Calculated properties

KNiRhCl₆ (P312, no. 149), neutral Niᵢ defect, pure-element reservoirs, 27-atom supercell by PET-OMat-S (machine-learned potential) => energy of formation 1.7 eV
YCu2Ga2 (Fmmm) by r2SCAN meta-GGA => density of states within about 0.4 eV of the Fermi energy 0.435 states/eV per atom